First-principles data

We ran SCAN+rVV10 on Cu_{Ni}× in NiCuAl₃ [P3m1, no. 156] (30-atom cell) and found that its density of electronic states g(E) within roughly 0.4 eV on either side of the Fermi level is 0.205 states/eV per atom.
When Ag_{Ga} in MAX-phase V₂GaC (1 in 8) is calculated with vdW-DF2, the ΔE_sub is 0.91 eV.